Computed values

Calculations on RbInO2 (R3m) with optB86b-vdW (remark: doubtful) yield a mh* (harmonic average over directions) of 1.896 m_0.
Calculations on CIn₂S (P4̄m2) with DFT (LDA) yield a mh* (harmonic average over directions) of 0.120 m_0.
Calculations on Cs4HCl2Br (P2/m) with DFT (PBEsol) (remark: doubtful) yield a mh* (harmonic average over directions) of 3.568 m_0.
With DFT (LDA), we obtain for Be₂CuInTe₄ (I4̄2m) a mh* (harmonic average over directions) of 0.213 m_0, a Voigt–Reuss–Hill shear modulus of 29.73 GPa, an E_Hill of 76.48 GPa, a C11 of 86.17 GPa and a C12 of 45.50 GPa.
With r2SCAN+D3(BJ)-ATM, we obtain for Bi₂O₆SnZn (R3) a mh* (harmonic average over directions) of 2.111 m_0.
Calculations on BiFTe (P6₃mc) with DFT (PBEsol) yield a mh* (harmonic average over directions) of 0.451 m_0, a Voigt–Reuss–Hill shear modulus of 9.44 GPa, an E_Hill of 25.49 GPa, a C11 of 72.37 GPa and a C12 of 25.92 GPa.
With rVV10, we obtain for CdSnS2 (P63mc) a mh* (harmonic average over directions) of 1.025 m_0, a Voigt–Reuss–Hill shear modulus of 9.53 GPa, an E_Hill of 26.35 GPa, a C11 of 50.57 GPa and a C12 of 34.20 GPa.
Calculations on AlOPZn (Pca2₁) with PBEsol+D3 yield a mh* (harmonic average over directions) of 0.765 m_0.